DFT (PBEsol) gives Sn2Ge3SiN8 (R3m) (+0.75% uniaxial strain along [0001]) an energy relative to the unstrained cell of 0.755 meV/atom and a uniaxial stress, positive in tension of 2.975 GPa.

GFN1-xTB (tight binding) gives tetragonal GeSi7 (I-42m, tetragonal) (+2% equibiaxial strain in (001)) an energy relative to the unstrained cell of 6.837 meV/atom and a mean in-plane stress, positive in tension of 2.388 GPa.

PET-MAD-S 1.6 (machine-learned potential) predicts that cubic IrPdCuGa (F-43m, cubic) (+2% equibiaxial strain in (001)) has an energy relative to the unstrained cell of 6.019 meV/atom and a mean in-plane stress, positive in tension of 3.836 GPa.

MACE-MPA-0 (machine-learned potential) predicts that hexagonal SiGe (P-6m2, hexagonal) (+1% biaxial (0001) strain at constant perpendicular cell length) has an energy relative to the unstrained cell of 2.650 meV/atom and a mean in-plane stress, positive in tension of 1.892 GPa.

DFT (LDA) predicts that Ca2BiBr (R-3m) (+2% uniaxial strain along [0001], other dimensions held) has an energy relative to the unstrained cell of 1.509 meV/atom and a uniaxial stress, positive in tension of 0.787 GPa.

DFT (PBEsol) gives rhombohedral Cs2Rb2BeAsP (R3m, rhombohedral) (+1.5% equibiaxial strain in (0001)) an energy relative to the unstrained cell of 1.732 meV/atom and a mean in-plane stress, positive in tension of 0.471 GPa.

DFT (PBEsol) gives rhombohedral K2PbSe2O8 (R-3m, rhombohedral) (-0.8% equibiaxial strain in (11-20)) an energy relative to the unstrained cell of 0.449 meV/atom and a mean in-plane stress, positive in tension of -0.600 GPa.

DFT (r2SCAN) predicts that kesterite-type copper zinc tin sulfide (+2.4% biaxial (001) strain at constant perpendicular cell length) has an energy relative to the unstrained cell of 11.27 meV/atom and a mean in-plane stress, positive in tension of 3.572 GPa.

PET-OMat-S (machine-learned potential) predicts that Pb2Ge2STe3 (R3m) (+3.6% biaxial strain in the (0001) plane) has an energy relative to the unstrained cell of 13.07 meV/atom and a mean in-plane stress, positive in tension of 1.909 GPa.

SevenNet-0+D3(BJ) (machine-learned potential) predicts that Ga2PbBr6 (R3) (-3% biaxial strain in the (0001) plane) has an energy relative to the unstrained cell of 5.751 meV/atom and a mean in-plane stress, positive in tension of -1.028 GPa.

DFT (PBEsol) gives tetragonal Zn2SnSiAs4 (I-42m, tetragonal) (+0.8% equibiaxial strain in (001)) an energy relative to the unstrained cell of 0.896 meV/atom and a mean in-plane stress, positive in tension of 0.767 GPa.

DFT (r2SCAN) gives zinc-blende ZnO (-0.8% uniaxial deformation along [110]) an energy relative to the unstrained cell of 0.274 meV/atom and a uniaxial stress, positive in tension of -0.932 GPa.

DFT (LDA) gives tetragonal GaAlN2 (P4/nmm, tetragonal) (-0.8% equibiaxial strain in (001)) an energy relative to the unstrained cell of 1.687 meV/atom and a mean in-plane stress, positive in tension of -3.976 GPa.

non-SCC DFTB (tight binding) gives w-boron nitride (-1% equibiaxial strain in (11-20)) an energy relative to the unstrained cell of 2.981 meV/atom and a mean in-plane stress, positive in tension of -7.706 GPa.

MACE-MPA-0 (machine-learned potential) predicts that trigonal In3BN3P (P3m1, trigonal) (-2% equibiaxial strain in (11-20)) has an energy relative to the unstrained cell of 6.480 meV/atom and a mean in-plane stress, positive in tension of -3.352 GPa.

EAM (force field) predicts that tetragonal Ag2Au (I4/mmm, tetragonal) (+3% equibiaxial strain in (001)) has an energy relative to the unstrained cell of 7.416 meV/atom and a mean in-plane stress, positive in tension of 2.102 GPa.

PET-OMat-S (machine-learned potential) gives tetragonal WCo3Al2 (P4/mmm, tetragonal) (+1.5% equibiaxial strain in (001)) an energy relative to the unstrained cell of 5.082 meV/atom and a mean in-plane stress, positive in tension of 4.405 GPa.

MACE-MPA-0 (machine-learned potential) gives chalcostibite copper antimony disulphide (-1.6% uniaxial deformation along [010]) an energy relative to the unstrained cell of 1.003 meV/atom and a uniaxial stress, positive in tension of -0.942 GPa.

GFN1-xTB (tight binding) predicts that RuO2 (P42/mnm) (+2% biaxial strain in the (110) plane) has an energy relative to the unstrained cell of 8.334 meV/atom and a mean in-plane stress, positive in tension of 6.108 GPa.

r²SCAN+D3(BJ) gives CsHO (Cmc21) (-1.5% biaxial strain in the (001) plane) an energy relative to the unstrained cell of 0.853 meV/atom and a mean in-plane stress, positive in tension of -0.530 GPa.

rVV10 predicts that trigonal HfTi2S6 (P-31m, trigonal) (-1.5% biaxial (0001) strain at constant perpendicular cell length) has an energy relative to the unstrained cell of 5.139 meV/atom and a mean in-plane stress, positive in tension of -2.741 GPa.

DFT (r2SCAN) predicts that monoclinic SrYScTe4 (P2/m, monoclinic) (+2.4% biaxial (001) strain at constant perpendicular cell length) has an energy relative to the unstrained cell of 10.88 meV/atom and a mean in-plane stress, positive in tension of 1.918 GPa.

r²SCAN+rVV10 predicts that monoclinic HfZrS4 (P2/m, monoclinic) (-1% uniaxial deformation along [010]) has an energy relative to the unstrained cell of 1.009 meV/atom and a uniaxial stress, positive in tension of -1.425 GPa.

HISS predicts that cubic Ag3AsSe4 (P-43m, cubic) (-0.8% equibiaxial strain in (111)) has an energy relative to the unstrained cell of 0.696 meV/atom and a mean in-plane stress, positive in tension of -0.533 GPa.

MS-B86bl gives tetragonal InAl2P3 (I-4m2, tetragonal) (+1% equibiaxial strain in (001)) an energy relative to the unstrained cell of 1.620 meV/atom and a mean in-plane stress, positive in tension of 1.196 GPa.

LAK gives cubic Mg3NSb (Pm-3m, cubic) (-1.6% equibiaxial strain in (001)) an energy relative to the unstrained cell of 4.842 meV/atom and a mean in-plane stress, positive in tension of -3.020 GPa.

DFT (PBEsol) gives monoclinic CuCdGaS3 (Cm, monoclinic) (+3% biaxial (001) strain at constant perpendicular cell length) an energy relative to the unstrained cell of 17.82 meV/atom and a mean in-plane stress, positive in tension of 4.400 GPa.

rev-vdW-DF2 predicts that monoclinic AuPS2 (Pm, monoclinic) (+1% equibiaxial strain in (100)) has an energy relative to the unstrained cell of 1.521 meV/atom and a mean in-plane stress, positive in tension of 1.095 GPa.

MACE-MPA-0+D3(BJ) (machine-learned potential) predicts that Cd3ZnO4 (P-43m) (+0.5% biaxial strain in the (110) plane) has an energy relative to the unstrained cell of 0.291 meV/atom and a mean in-plane stress, positive in tension of 0.610 GPa.

DFT (PBEsol) gives Mg2AgInSe4 (I-42m) (+0.75% biaxial strain in the (100) plane) an energy relative to the unstrained cell of 0.361 meV/atom and a mean in-plane stress, positive in tension of 0.288 GPa.

PET-OMat-S+D3(BJ) (machine-learned potential) gives MgZn3O4 (I-42m) (+1% uniaxial strain along [100], other dimensions held) an energy relative to the unstrained cell of 0.615 meV/atom and a uniaxial stress, positive in tension of 1.600 GPa.

AM05 predicts that tetragonal tantalum monoarsenide (I41md, tetragonal) (+1% uniaxial deformation along [001]) has an energy relative to the unstrained cell of 1.015 meV/atom and a uniaxial stress, positive in tension of 1.784 GPa.